Q: What does DFT-r2SCAN give for Ga-site Mg in wurtzite GaN (charge -1, C3v symmetry, local vibrational mode: the highest of 2, 2-fold degenerate, in a phonon gap) (remark: its lab check passed, but had no case like this)?
A: The Δω_harm (²⁴Mg → ²⁶Mg at the defect Mg) is -5.9 1/cm.

Task: estimate the DFT-r2SCAN result for S on Ge's site next to interstitial H in diamond-cubic Ge (space group Fd-3m) (at the measured lattice, charge +1, C3v symmetry, local vibrational mode: the 3rd highest of 3, 2-fold degenerate) (remark: the cell may be too small).
Answer: harmonic isotope shift for ³²S → ³⁴S at the S atom of the defect -4.4 1/cm

Q: What does DFT-r2SCAN give for Si on Ga's site next to Ti on Ga's site in β-Ga2O3 (space group C2/m) (charge +1, at a 4-fold site of Ga and a 6-fold site of Ga, Cs symmetry, local vibrational mode: the 3rd highest of 4) (remark: its lab check passed, but had no case like this)?
A: The change in harmonic wavenumber when the defect's silicon-28 atom is replaced by silicon-30 is -8.8 1/cm.

Q: What does DFT-r2SCAN give for a complex of a C self-interstitial and an O interstitial defect in 4H-SiC (4H polytype, charge -2, C1 symmetry, local vibrational mode: the 2nd highest of 4 found about its light atoms)?
A: The ¹²C→¹³C isotope shift of the harmonic frequency for the defect's C atom is -16.9 1/cm, the change in harmonic vibrational frequency upon ¹⁸O labeling of the ¹⁶O atom of the defect is -3.4 1/cm and the harmonic isotope shift ν(¹³C) − ν(¹²C) for one C neighbor 1.47 Å from the defect's C is -16.4 1/cm.

Task: estimate the DFT-r2SCAN result for Cl on Te's site next to a vacancy of Zn in ZnTe (space group F-43m) (charge -1, C3v symmetry, local vibrational mode: the only one, mostly of atoms other than the defect's Cl, in a phonon gap) (remark: its lab check passed, but had no case like this).
Answer: harmonic wave-number shift on replacing ³⁵Cl by ³⁷Cl at the defect's Cl -0.3 1/cm

Q: What does DFT-r2SCAN give for a complex of P-site N and In-site Si in cubic InP (space group F-43m, no. 216) (charge +1, C3v symmetry, local vibrational mode: the 5th highest of 6, in a phonon gap) (remark: its lab check passed, but had no case like this)?
A: The change in harmonic wavenumber when the defect's silicon-28 atom is replaced by silicon-30 is -2.1 1/cm and the isotopic shift in harmonic frequency on replacing the defect's ¹⁴N with ¹⁵N is -0.9 1/cm.